Computed values

clean TiN(100), bis(ethylcyclopentadienyl)ruthenium adsorbed on a full inhibitor layer of CF3C2H4SH (bound by CF3C2H4SH → C3H4SF3* + ½ H2; 5.6 per nm²), 1.78 nm² cell
functional: transition-state theory on rev-vdW-DF2//r²SCAN+rVV10
remark: not checked against measurements; with estimated vibrations
log10(k_des/s⁻¹) for molecular desorption at 150 °C: 12.0

bare W(110) surface, tricarbonyl(cycloheptatriene)molybdenum adsorbed on a full inhibitor layer of ethanol (bound by EtOH → C2H5O* + ½ H2; 6.7 per nm²), less one molecule per cell,, 1.48 nm² cell
functional: transition-state theory on r²SCAN+rVV10
remark: not checked against measurements; it binds more strongly between the inhibitors; rates may be too high at low temperature; the reference layer relaxed to a lower form; with estimated vibrations
log10(k_des/s⁻¹) for molecular desorption at 150 °C: 12.9

alpha-cristobalite SiO₂(101) with a surface Cl concentration of 4.9 atoms nm⁻², tetrakis(ethylmethylamido)hafnium adsorbed, 1.63 nm² cell
functional: transition-state theory on HSE06-D3(BJ)//r²SCAN+rVV10
remark: not checked against measurements
log10(k_des/s⁻¹) for molecular desorption at 150 °C: 10.9
log10(k_des/s⁻¹) for molecular desorption at 250 °C: 12.5

bare Cu(111) surface, (cyclopentadienyl)tris(dimethylamido)hafnium adsorbed on a full inhibitor layer of isopropanol (bound by iPrOH → C3H7O* + ½ H2; 3.4 per nm²), 1.48 nm² cell
functional: transition-state theory on r²SCAN+rVV10
remark: not checked against measurements; with estimated vibrations
log10(k_des/s⁻¹) for molecular desorption at 150 °C: 12.5